## Co at the Σ7 (0001) twist grain boundary in hcp Ru, most stable site, one solute atom per 1.33 nm²
r²SCAN results
d_min(Co-Ru) at the Co solute: 2.45 Å
Bader charge of the cobalt solute: 0.22 e
Hirshfeld magnetic moment of the Co solute: 1.78 μB
site volume of the Co solute from Voronoi tessellation: 13.9 Å^3